Relaxed structures from a DFT study of Na on Cd's site at the perfect screw dislocation in CdTe (F-43m)

They can include metastable forms and reference structures, such as a clean host or a free molecule. Learned potentials proposed many of the starting structures, and made any amorphous part.

The defect in the dipole's cell (Cd287NaTe288, net moment 1 μB), relaxed in r2SCAN:
576
Lattice="24.4714 -22.6404 2.3182 23.7863 22.6404 -2.3204 0 0 18.5481" pbc="T T T"
Cd 33.038 11.846 -0.906
Cd 30.352 8.068 -0.817
Cd 16.938 11.743 -0.801
Te 27.681 7.107 -0.672
Te 30.357 10.905 -0.73
Te 16.929 14.578 -0.724
Cd 22.305 7.981 -0.65
Te 22.308 10.82 -0.638
Cd 24.979 11.785 -0.619
Te 24.966 14.621 -0.458
Cd 19.596 15.518 -0.496
Cd 27.635 15.588 -0.518
Te 19.536 18.348 -0.196
Te 27.572 18.418 -0.232
Cd 22.198 19.327 -0.147
Te 2.273 -0.473 0.234
Cd 45.121 0.416 0.339
Cd 4.931 0.507 0.285
Cd 30.596 -3.218 0.399
Cd 14.462 -3.306 0.488
Te 42.444 -0.548 0.476
Te 10.299 -0.442 0.51
Te 4.897 3.334 0.551
Te 36.205 -4.085 0.725
Cd 39.767 4.205 0.78
Cd 7.563 4.288 0.752
Te 7.567 7.122 0.809
Cd 36.992 0.43 0.9
Te 37.09 3.269 1.008
Te 39.742 7.045 0.972
Cd 36.063 -6.884 1.085
Cd 10.252 8.024 1.091
Cd 34.388 8.037 1.233
Cd 12.931 11.786 1.181
Te 12.946 3.245 1.296
Cd 11.92 -6.963 1.409
Cd 12.921 0.41 1.403
Te 15.612 7.017 1.358
Te 34.374 10.878 1.389
Te 34.394 -0.529 1.471
Cd 15.63 4.177 1.538
Cd 31.692 4.313 1.528
Te 31.698 7.144 1.495
Te 18.285 10.798 1.525
Te 9.249 -7.953 1.612
Cd 18.286 7.961 1.562
Cd 29.001 11.826 1.605
Te 11.936 -4.128 1.729
Te 20.994 3.256 1.734
Te 29.034 3.341 1.729
Te 23.656 7.063 1.675
Cd 26.327 8.028 1.65
Te 26.329 10.866 1.695
Cd 20.956 11.753 1.676
Cd 23.662 4.226 1.786
Te 20.946 14.588 1.818
Te 28.991 14.664 1.785
Te 18.357 -0.563 1.858
Cd 23.612 15.555 1.871
Cd 6.449 -3.24 1.981
Cd 21.017 0.423 1.978
Cd 29.067 0.509 1.973
Te 26.408 -0.469 2.059
Cd 26.211 19.357 2.112
Cd 38.506 -3.328 2.207
Te 23.547 18.384 2.156
Te 23.897 -4.256 2.491
Cd 18.532 -3.346 2.526
Cd 26.561 -3.283 2.516
Te 32.119 -4.161 2.595
Te 46.508 -0.505 2.625
Te 6.28 -0.449 2.585
Cd 0.914 0.469 2.571
Cd 23.995 -18.418 2.836
Cd 23.963 -7.083 2.784
Te 15.877 -4.295 2.813
Cd 8.927 0.53 2.833
Te 21.326 -19.389 2.905
Te 21.297 -8.051 2.858
Te 29.347 -7.979 2.863
Cd 41.069 0.384 2.853
Te 23.997 -15.582 2.966
Cd 26.667 -14.612 2.976
Te 26.676 -11.775 2.951
Cd 21.306 -10.885 2.983
Cd 29.351 -10.814 3.037
Cd 31.998 -6.954 2.994
Cd 18.635 -14.667 3.089
Te 18.633 -11.831 3.15
Cd 15.926 -7.116 3.111
Te 38.399 -0.578 3.133
Te 41.089 3.231 3.079
Te 8.919 3.352 3.082
Te 34.72 -11.777 3.265
Cd 38.401 8.008 3.317
Te 37.407 -8.021 3.383
Na 34.794 -2.856 3.445
Cd 35.748 4.217 3.364
Te 11.593 7.051 3.434
Cd 13.261 -10.809 3.507
Te 35.726 7.06 3.525
Te 14.268 10.81 3.53
Cd 11.594 4.21 3.581
Te 13.257 -7.97 3.685
Cd 14.275 7.974 3.659
Cd 33.035 11.843 3.73
Te 14.308 -0.658 3.849
Cd 33.112 0.474 3.83
Te 33.077 3.313 3.787
Cd 30.349 8.065 3.83
Cd 16.941 11.729 3.841
Cd 40.059 -7.119 3.917
Te 16.961 3.205 3.884
Te 19.628 7.019 3.894
Te 30.354 10.902 3.911
Te 16.946 14.563 3.922
Cd 7.883 -7.029 3.958
Cd 19.629 4.179 4.032
Cd 27.682 4.269 4.045
Te 27.677 7.105 3.966
Cd 22.298 7.986 3.986
Te 22.302 10.825 3.997
Cd 24.972 11.791 4.018
Cd 16.954 0.358 4.129
Te 25.015 3.302 4.114
Cd 19.605 15.523 4.147
Cd 27.629 15.592 4.121
Cd 10.46 -3.182 4.177
Te 24.96 14.627 4.181
Te 40.096 -4.308 4.323
Te 7.814 -4.19 4.263
Te 22.388 -0.507 4.324
Te 30.452 -0.462 4.274
Cd 25.049 0.471 4.353
Te 27.569 18.423 4.409
Cd 42.731 -3.318 4.478
Te 19.568 18.349 4.474
Cd 22.222 19.329 4.508
Te 27.951 -4.217 4.845
Cd 22.545 -3.316 4.79
Cd 30.641 -3.288 4.809
Te 19.886 -4.295 4.858
Te 2.275 -0.471 4.867
Cd 4.933 0.507 4.92
Cd 45.15 0.439 4.976
Te 25.354 -19.341 5.143
Te 25.317 -8.013 5.113
Cd 14.456 -3.308 5.124
Te 42.489 -0.538 5.112
Te 10.297 -0.443 5.148
Cd 19.975 -18.452 5.242
Cd 28.02 -18.372 5.191
Cd 19.946 -7.119 5.172
Cd 27.988 -7.046 5.158
Te 4.897 3.333 5.187
Te 28.019 -15.538 5.296
Cd 22.647 -14.653 5.29
Te 22.654 -11.815 5.299
Cd 25.325 -10.849 5.263
Te 33.393 -7.961 5.342
Te 19.975 -15.613 5.395
Cd 30.691 -14.582 5.434
Te 30.701 -11.747 5.37
Te 17.279 -8.062 5.42
Cd 39.749 4.19 5.428
Cd 7.563 4.283 5.39
Te 7.563 7.116 5.447
Cd 17.282 -10.896 5.479
Cd 33.378 -10.793 5.553
Te 36.332 -4.357 5.586
Cd 37.043 0.391 5.592
Te 39.736 7.033 5.612
Cd 36.11 -7.151 5.743
Te 37.075 3.237 5.661
Cd 10.247 8.015 5.726
Te 14.6 -11.792 5.796
Te 12.945 3.242 5.934
Cd 34.38 8.026 5.865
Cd 12.937 11.712 5.856
Cd 11.917 -6.965 6.046
Cd 12.92 0.407 6.041
Te 15.61 7.012 6.005
Te 34.371 10.868 6.022
Cd 31.716 4.243 6.122
Te 31.705 7.088 6.114
Te 34.414 -0.587 6.225
Cd 15.63 4.172 6.179
Cd 18.286 7.954 6.204
Te 18.288 10.791 6.169
Cd 28.994 11.832 6.24
Te 9.245 -7.956 6.25
Te 23.65 7.065 6.31
Cd 26.32 8.03 6.284
Te 26.323 10.868 6.331
Cd 20.957 11.751 6.318
Te 11.931 -4.13 6.367
Te 20.988 3.257 6.369
Te 29.041 3.32 6.353
Cd 23.655 4.229 6.418
Te 28.986 14.668 6.423
Te 18.352 -0.563 6.493
Te 20.946 14.587 6.465
Cd 23.611 15.556 6.515
Cd 6.448 -3.239 6.62
Cd 21.011 0.424 6.61
Cd 29.087 0.486 6.572
Cd 38.705 -3.401 6.742
Te 26.419 -0.471 6.682
Te 23.555 18.384 6.815
Cd 26.217 19.36 6.759
Te 23.91 -4.256 7.119
Cd 26.578 -3.281 7.132
Cd 18.525 -3.348 7.156
Te 6.279 -0.448 7.222
Cd 0.929 0.476 7.208
Te 31.956 -4.195 7.274
Te 46.526 -0.5 7.26
Cd 23.962 -7.084 7.418
Te 15.871 -4.299 7.447
Te 21.339 -19.371 7.542
Cd 24.008 -18.407 7.474
Te 21.296 -8.053 7.493
Te 29.35 -7.975 7.496
Cd 34.631 -3.306 7.49
Cd 41.088 0.379 7.484
Cd 8.927 0.529 7.471
Te 24.001 -15.573 7.603
Cd 26.672 -14.609 7.613
Te 26.676 -11.772 7.588
Cd 21.303 -10.888 7.619
Cd 32.036 -7.03 7.63
Cd 18.628 -14.674 7.727
Cd 29.349 -10.81 7.67
Cd 15.924 -7.12 7.746
Te 41.096 3.226 7.716
Te 8.918 3.352 7.721
Te 18.63 -11.836 7.787
Te 38.457 -0.656 7.777
Te 34.712 -11.787 7.898
Cd 35.733 4.221 8.001
Cd 38.396 8.005 7.953
Cd 13.257 -10.817 8.142
Te 37.438 -8.101 8.088
Te 11.591 7.049 8.072
Cd 11.593 4.208 8.22
Te 35.72 7.062 8.161
Te 14.277 10.791 8.205
Te 13.254 -7.976 8.319
Cd 14.276 7.954 8.315
Te 33.069 3.293 8.423
Cd 30.352 8.054 8.432
Cd 33.033 11.841 8.361
Te 14.308 -0.659 8.488
Te 16.96 3.205 8.526
Te 19.629 7.015 8.536
Te 30.355 10.892 8.533
Cd 16.952 11.712 8.491
Cd 40.085 -7.17 8.573
Cd 7.879 -7.028 8.595
Cd 33.078 0.451 8.554
Te 27.679 7.098 8.59
Cd 22.298 7.984 8.626
Te 22.301 10.823 8.64
Te 16.949 14.544 8.593
Te 25.013 3.3 8.741
Cd 19.63 4.175 8.673
Cd 27.682 4.26 8.663
Cd 24.971 11.79 8.658
Cd 10.456 -3.183 8.817
Cd 16.954 0.357 8.768
Te 24.956 14.626 8.825
Cd 19.605 15.515 8.795
Cd 27.625 15.594 8.762
Te 7.809 -4.189 8.904
Te 30.415 -0.456 8.925
Te 40.099 -4.356 8.999
Te 22.386 -0.509 8.952
Cd 25.048 0.469 8.973
Cd 42.728 -3.337 9.144
Te 19.557 18.339 9.143
Te 27.563 18.423 9.059
Cd 22.211 19.325 9.159
Cd 22.534 -3.319 9.406
Te 19.879 -4.299 9.487
Te 27.92 -4.223 9.485
Cd 30.584 -3.243 9.548
Te 2.28 -0.467 9.508
Cd 45.166 0.436 9.61
Cd 4.937 0.512 9.559
Te 25.312 -8.016 9.749
Te 42.507 -0.548 9.744
Te 25.361 -19.336 9.781
Cd 28.027 -18.368 9.829
Cd 19.944 -7.122 9.808
Cd 27.982 -7.052 9.79
Cd 14.459 -3.309 9.761
Te 10.296 -0.443 9.787
Te 4.901 3.338 9.826
Cd 19.979 -18.45 9.879
Te 28.022 -15.533 9.934
Cd 22.647 -14.652 9.927
Te 22.651 -11.815 9.936
Cd 25.322 -10.851 9.9
Te 19.975 -15.612 10.032
Te 30.7 -11.74 10.005
Te 33.383 -7.962 9.995
Te 36.124 -4.186 9.962
Cd 7.566 4.292 10.028
Cd 30.694 -14.577 10.071
Cd 17.28 -10.898 10.115
Te 17.276 -8.064 10.056
Cd 39.756 4.195 10.059
Te 7.568 7.126 10.085
Cd 33.383 -10.804 10.19
Cd 37.056 0.41 10.17
Te 39.736 7.036 10.249
Cd 36.06 -7.013 10.295
Te 37.077 3.251 10.289
Te 14.598 -11.795 10.432
Cd 10.253 8.025 10.364
Cd 34.379 8.037 10.5
Cd 12.918 11.805 10.469
Te 12.945 3.242 10.573
Cd 11.918 -6.967 10.68
Cd 12.92 0.406 10.679
Cd 31.696 4.282 10.724
Te 15.614 7.009 10.659
Te 31.697 7.119 10.738
Te 34.371 10.877 10.657
Cd 15.63 4.168 10.824
Cd 18.291 7.947 10.849
Te 18.291 10.784 10.822
Te 9.246 -7.958 10.882
Te 34.415 -0.479 10.933
Te 23.657 7.059 10.944
Cd 26.328 8.022 10.914
Cd 29.002 11.825 10.867
Te 11.934 -4.132 11.001
Te 20.993 3.252 11.006
Te 29.029 3.337 10.986
Te 26.331 10.861 10.962
Cd 20.959 11.747 10.964
Te 18.356 -0.566 11.13
Cd 23.661 4.222 11.053
Te 20.939 14.582 11.117
Te 28.993 14.661 11.053
Cd 21.016 0.418 11.246
Cd 29.05 0.509 11.219
Cd 23.605 15.554 11.158
Cd 38.596 -3.338 11.254
Cd 6.442 -3.238 11.262
Te 26.394 -0.467 11.315
Cd 26.194 19.355 11.406
Te 23.529 18.379 11.473
Te 23.868 -4.265 11.75
Cd 26.519 -3.279 11.749
Cd 18.532 -3.35 11.795
Cd 0.928 0.474 11.848
Te 31.93 -4.184 11.936
Te 46.525 -0.502 11.904
Te 6.279 -0.446 11.863
Cd 34.577 -3.191 12.038
Cd 24.01 -18.407 12.111
Te 21.291 -8.056 12.131
Te 29.335 -7.976 12.136
Cd 23.959 -7.091 12.056
Te 15.876 -4.297 12.085
Cd 41.107 0.378 12.101
Cd 8.926 0.533 12.11
Te 21.342 -19.373 12.178
Te 24.001 -15.573 12.239
Te 26.674 -11.772 12.226
Cd 26.671 -14.609 12.25
Cd 21.301 -10.89 12.257
Cd 29.348 -10.814 12.308
Cd 32.009 -7.024 12.273
Te 41.095 3.224 12.349
Cd 18.628 -14.672 12.364
Te 18.627 -11.836 12.424
Cd 15.925 -7.118 12.383
Te 38.454 -0.634 12.369
Te 8.92 3.357 12.358
Te 34.716 -11.773 12.537
Cd 35.732 4.239 12.63
Cd 38.4 8.016 12.589
Te 37.385 -7.994 12.664
Te 11.592 7.058 12.71
Cd 13.258 -10.813 12.777
Te 35.723 7.08 12.795
Te 14.251 10.841 12.82
Cd 11.595 4.215 12.856
Cd 14.267 7.998 12.944
Te 13.256 -7.972 12.955
Cd 33.036 11.846 12.999
Te 14.311 -0.658 13.125
Te 33.037 3.405 13.054
Cd 30.35 8.064 13.069
Cd 16.935 11.73 13.123
Cd 40.051 -7.127 13.201
Cd 7.883 -7.029 13.228
Cd 33.009 0.589 13.173
Te 16.967 3.199 13.165
Te 19.638 7.009 13.176
Te 27.68 7.104 13.23
Te 30.356 10.902 13.17
Te 16.915 14.567 13.215
Cd 19.637 4.17 13.311
Cd 27.681 4.268 13.306
Cd 22.308 7.975 13.263
Te 22.314 10.814 13.275
Cd 24.983 11.782 13.292
Cd 16.959 0.352 13.406
Te 25.015 3.299 13.382
Cd 19.58 15.519 13.435
Cd 27.637 15.586 13.394
Te 7.817 -4.189 13.537
Cd 10.463 -3.181 13.45
Te 24.969 14.617 13.455
Te 39.978 -4.309 13.575
Te 22.383 -0.511 13.594
Te 30.389 -0.436 13.558
Cd 25.041 0.469 13.62
Te 27.576 18.417 13.685
Cd 42.635 -3.347 13.769
Te 19.465 18.343 13.786
Cd 22.139 19.316 13.803
Te 19.882 -4.297 14.131
Te 27.838 -4.234 14.107
Cd 22.541 -3.319 14.063
Cd 30.467 -3.232 14.155
Te 2.272 -0.471 14.151
Cd 45.148 0.429 14.246
Cd 4.931 0.508 14.199
Te 25.36 -19.337 14.419
Te 25.307 -8.021 14.389
Cd 19.946 -7.12 14.446
Cd 27.979 -7.061 14.44
Cd 14.462 -3.308 14.398
Te 42.486 -0.552 14.382
Te 10.299 -0.441 14.422
Cd 19.979 -18.452 14.514
Cd 28.026 -18.368 14.466
Cd 25.32 -10.855 14.539
Te 36.073 -4.133 14.515
Te 4.897 3.335 14.465
Te 28.022 -15.533 14.572
Cd 22.647 -14.655 14.564
Te 22.649 -11.818 14.574
Te 30.696 -11.738 14.646
Te 33.37 -7.96 14.625
Te 19.975 -15.614 14.669
Cd 30.693 -14.575 14.709
Te 17.277 -8.06 14.693
Cd 39.763 4.21 14.69
Cd 7.562 4.291 14.665
Te 7.566 7.125 14.722
Cd 17.283 -10.894 14.753
Cd 33.378 -10.805 14.831
Cd 37.107 0.437 14.767
Cd 36.028 -6.975 14.927
Te 37.082 3.277 14.916
Te 39.741 7.049 14.884
Cd 10.251 8.026 15.003
Te 14.6 -11.785 15.069
Cd 34.383 8.045 15.138
Cd 12.901 11.835 15.103
Te 12.947 3.246 15.208
Cd 11.92 -6.964 15.318
Cd 12.922 0.41 15.315
Te 15.613 7.018 15.275
Te 34.373 10.885 15.296
Cd 31.676 4.323 15.388
Te 31.693 7.154 15.386
Te 18.291 10.794 15.443
Te 9.248 -7.953 15.52
Te 34.384 -0.212 15.538
Cd 15.631 4.177 15.452
Cd 18.29 7.956 15.478
Cd 29.006 11.823 15.51
Te 11.936 -4.129 15.638
Te 20.998 3.252 15.647
Te 29.025 3.344 15.631
Te 23.662 7.058 15.586
Cd 26.332 8.025 15.557
Te 26.334 10.862 15.604
Cd 20.962 11.745 15.59
Cd 23.666 4.222 15.697
Te 20.948 14.581 15.732
Te 28.996 14.661 15.693
Te 18.359 -0.565 15.771
Cd 23.615 15.547 15.784
Cd 38.532 -3.283 15.884
Cd 6.452 -3.239 15.893
Cd 21.02 0.419 15.89
Cd 29.041 0.516 15.868
Te 26.391 -0.469 15.961
Cd 26.21 19.355 16.024
Cd 34.155 -2.936 16.079
Te 23.546 18.376 16.07
Te 23.888 -4.258 16.402
Cd 18.533 -3.348 16.436
Cd 26.55 -3.276 16.436
Te 31.77 -4.214 16.545
Te 46.501 -0.51 16.544
Te 6.281 -0.448 16.498
Cd 0.91 0.465 16.488
Cd 24.006 -18.412 16.748
Cd 23.959 -7.085 16.697
Te 15.877 -4.295 16.723
Cd 41.072 0.38 16.732
Cd 8.928 0.532 16.744
Te 21.337 -19.379 16.814
Te 21.293 -8.053 16.769
Te 29.343 -7.972 16.782
Te 24.001 -15.577 16.877
Cd 26.671 -14.61 16.889
Te 26.674 -11.773 16.864
Cd 21.305 -10.886 16.895
Cd 32.039 -7.059 16.936
Cd 18.635 -14.667 17.001
Cd 29.345 -10.809 16.953
Cd 15.927 -7.115 17.021
Te 38.416 -0.612 17.01
Te 41.092 3.227 16.981
Te 8.92 3.355 16.993
Te 18.631 -11.831 17.061
Te 34.709 -11.772 17.176
Cd 38.405 8.021 17.227
Te 37.336 -7.959 17.308
Cd 35.746 4.244 17.276
Te 11.594 7.057 17.345
Cd 13.261 -10.807 17.416
Te 35.728 7.086 17.432
Te 14.263 10.831 17.426
Cd 11.595 4.215 17.492
Te 13.257 -7.967 17.594
Cd 14.272 7.991 17.566
Te 33.038 3.457 17.71
Cd 40.014 -7.128 17.829
Te 14.31 -0.657 17.761
Te 16.965 3.205 17.796
Te 19.635 7.016 17.808
Cd 7.886 -7.029 17.867
Cd 32.975 0.661 17.914
Cd 19.634 4.176 17.946
Cd 16.957 0.357 18.042
Te 25.019 3.301 18.026
Cd 27.685 4.272 17.958
Cd 10.464 -3.182 18.088
Te 39.848 -4.317 18.232
Te 7.818 -4.19 18.174
Te 22.39 -0.507 18.237
Te 30.384 -0.444 18.198
Cd 25.052 0.47 18.272
Cd 42.548 -3.341 18.432
Cd 22.541 -3.316 18.704
Te 19.884 -4.295 18.77
Te 27.925 -4.205 18.77
Te 25.317 -8.011 19.025
Te 25.353 -19.344 19.057
Cd 19.978 -18.453 19.15
Cd 28.019 -18.371 19.104
Cd 19.948 -7.118 19.085
Cd 27.985 -7.034 19.083
Te 28.022 -15.535 19.209
Cd 22.648 -14.653 19.201
Te 22.654 -11.815 19.211
Cd 25.324 -10.847 19.177
Te 19.977 -15.614 19.306
Cd 30.694 -14.571 19.347
Te 30.709 -11.734 19.281
Te 17.279 -8.057 19.331
Te 33.411 -7.94 19.289
Cd 17.285 -10.891 19.39
Cd 33.391 -10.782 19.474
Te 14.602 -11.781 19.707
